Computed values

Al(C2H5)3 adsorbed on Al-terminated θ-CuAl2(001) precovered with 3.3 (Cp) per nm², slab area 1.83 × 10⁻¹⁴ cm² per cell by optB88-vdW//rev-vdW-DF2 (remark: the same calculation in rev-vdW-DF2 missed its lab check on clean surfaces; the clean surface's cell may differ in width; it binds differently on the clean surface) → shift in adsorption energy vs. the clean surface (positive if weaker) 0.04 eV
rhombohedral Sb2Te3, platinum interstitial defect, each chemical potential set to the energy per atom of the pure element by DFT-HSE06 (remark: an unsure finite-size correction; a lower state may be missing; a hybrid suits this metal reservoir poorly; not checked against measurements) → energy of defect formation with the Fermi level at the gap centre 0.20 eV, favoured charge state with the Fermi energy at the middle of the band gap 0.00 e, formation energy at the VBM for charge state 0 0.20 eV
transition state for gas-phase ligand exchange between WO(CH3)3F and Al(CH3)3 to give WO(CH3)4 and Al(CH3)2F, step 2 of the 2-step singlet mechanism by ωB97X-D3(BJ) → W–F distance (bond broken in the reaction) 3.40 angstrom, Mayer bond order of the W–F bond broken in the reaction 0.04, Al–C distance (bond broken in the reaction) 2.77 angstrom, Mayer bond order of the Al–C bond broken in the reaction 0.15, d(W–C) for the bond formed by the reaction 2.17 angstrom, Mayer bond order of the W–C bond formed in the reaction 0.95
β-Si3N4 (No. 176), substitutional technetium impurity at the silicon site, charge +1, spin 1, about Cs symmetry, nucleus: Si with 4 N at 1.71 to 1.75 Å, 2.95 Å from the atom with the most spin by PBEsol on HSE06 geometries (remark: the isotropic part lacks core polarization) → ²⁹Si isotropic hyperfine coupling constant -18.3 MHz, b(²⁹Si) (A∥ = a + 2b) -1.34 MHz
reaction Al(acac)Cl2* → Al(acac)Cl* + Cl* on Al-terminated NiAl(100), acac: acetylacetonate by harmonic transition-state theory on optB88-vdW//rev-vdW-DF2 (remark: the same calculation in rev-vdW-DF2 missed its lab check on barriers; an adsorbate has partly split) → log10(k_f/s⁻¹) at 200 °C 11.8, log10(k_f/s⁻¹) at 300 °C 11.9, log10(k_f/s⁻¹) at 400 °C 12.0
reaction Si2H6* → 2 SiH3* on Ni-terminated δ-Ni2Si(100) (axes b < a < c) precovered with 13.4 Si per nm², slab area 1.05 × 10⁻¹⁴ cm² per cell by harmonic transition-state theory on rev-vdW-DF2 (remark: this method missed its lab check on clean surfaces' barriers) → log10(k_f/s⁻¹) at 200 °C -1.1, log10(k_f/s⁻¹) at 300 °C 1.2, log10(k_f/s⁻¹) at 400 °C 2.8, log10 of the fraction of gas-phase collisions with the surface that lead to reaction at 300 °C -10.2
bixbyite Y2O3, tantalum interstitial defect, at the energy minimum of the migration path by DFT-PBEsol (remark: not checked against measurements) → Ω_rel for q = +2 with E_F at the valence-band maximum 13.3 Å3, trace of the relaxation volume tensor for q = +2, E_F at the CBM 21.5 Å3
uncovered (10-10) surface of hexagonal wurtzite-type ZnO, ordered monolayer of the carboxylic acid C5H10O2 (R-COOH → RCOO* + H*, R = butyl, H* on a surface anion), areal density 3.98 nm⁻², 2-molecule supercell by rev-vdW-DF2 (remark: not checked against measurements) → reaction energy per molecule relative to the uncoated surface and gas-phase molecules (negative = favorable) -2.34 eV, reaction energy per unit area relative to the uncoated surface and gas-phase molecules (negative = favorable) -9.3 eV/nm²
hydrolytic cleavage of the Si-C bond in aqueous Si(CH3)(OH)2-CH3 (a cluster representing a low-k OSG dielectric), 3 additional explicit waters, pure water, dissociative mechanism by ωB97M-V/SMD//B3LYP-D4 (remark: this method missed its lab check; no saddle was found, so a constrained structure stands in for it) → electronic energy of the second transition state (formation of the Si–O bond) with respect to the isolated reactants 86.4 kJ mol⁻¹
initially clean Cu(110) with 1.4 N atoms added per nm², recoil ejection of N from the surface, single trajectory, topmost N bonded to 5 Cu atoms of the slab and given 4.789 eV of kinetic energy along the outward normal, 0.72 nm² supercell, T = 0 K by r²SCAN molecular dynamics → N restoring force (t = 6.83 fs) 2.76 eV/Å, N restoring force (t = 14.98 fs) 3.23 eV/Å, N restoring force (t = 26.64 fs) 1.47 eV/Å, N restoring force (t = 40.11 fs) 0.69 eV/Å, N restoring force (t = 62.56 fs) 0.26 eV/Å
AlN(0001) with its top Al layer fully capped by OH and H2O in a 3:1 ratio, O atom (in C2H3O2; bonded to C; accepting 2 H bonds from O) of reacted acetic acid (split into C2H3O2 (on Al) and H (on O)), surface coverage 1.00 nm⁻² by r²SCAN+rVV10 (remark: the slab has an unscreened polarization field; the surface is metastable, as it has a lower form; other products may be lower) → bond length d(O-C) 1.24 angstrom, shortest H···acceptor distance among hydrogen bonds accepted from O 1.50 angstrom, vertical offset Δz from the highest non-H atom of the pre-adsorption surface 1.6 angstrom
TiN (Fm-3m), randomly placed B atoms on N sites, 12.0 per 100 lattice sites, or 24% of the N sites by DFT-PBEsol → shortest B–B distance 2.99 angstrom, d_min(B–N) 2.98 angstrom, d_min(B–Ti) 2.12 angstrom, shortest N–N distance 2.94 angstrom, d_min(N–Ti) 2.08 angstrom, shortest Ti–Ti distance 2.92 angstrom
α-cristobalite SiO2(101) surface with 4.9 single silanol groups per nm², band of the torsion of OH bonded to Hf (the higher in wavenumber of 2 such; one mode per cell) at the reacting site before the step O-HfCl(OH)2* + H2O → O-Hf(OH)3* + HCl (earlier: HfCl4 binds at O-H and loses Cl as HCl, then H2O replaces the grafted group's Cl with OH, releasing HCl (twice)), computational cell 1.6 nm² in area by rev-vdW-DF2 (remark: such values missed their lab check in r2SCAN+rVV10; less sure, as it couples to atoms that were held) → harmonic wavenumber 428 cm^-1
shorted capacitor of (0001)-oriented wurtzite-type GaN with (001)-oriented, VO2-terminated SrVO3 electrodes, 8 cation layers thick, cubic perovskite SrVO3 strained to match the film, single domain with abrupt interfaces by r²SCAN+rVV10 (remark: not checked against measurements; an electrode reconstructed; a band edge is near the Fermi level in r2SCAN+rVV10, so carriers may spill into the film) → zero-field out-of-plane polarisation of the structure at the film centre, referenced to the layered hexagonal structure 129.7 μC cm⁻²
InP (F-43m), ordered alloy with Y on 1 of 8 In sites, neutral In7YP8 cell of symmetry F-43m, in tension along [111], other stresses relaxed by DFT-PBEsol (remark: not checked against measurements; earlier instabilities weren't tested) → ideal tensile strength σ_ideal at the first Cauchy stress maximum 10.7 GPa, critical engineering strain ε_c at peak tensile stress 16 %, relative change in theoretical tensile strength σ_th vs. the pure host -14.8 %
aqueous cleavage of the Hf-O bond of Hf(OH)3-OZr(OH)3 (a cluster model of doped or mixed HfO2) by H3PO4, extra explicit H2O: 3, etchant: 1 mol/L, path: alternative to lowest found, mechanism: metal binds incoming group first by LC-ωPBE-D3(BJ)/SMD//B3LYP-D4 (remark: this method missed its lab check; a structure keeps a stray imaginary mode; the metal has fewer neighbors than in many solids, so may react far more easily than its film; the metal may hold too few waters; ωB97M-V's barriers on metals are below measured ones; forms with a further bridge, which can be much lower, were left out) → Gibbs free energy barrier at 25 °C (largest rise from the reactants or any preceding minimum) 61.0 kJ mol⁻¹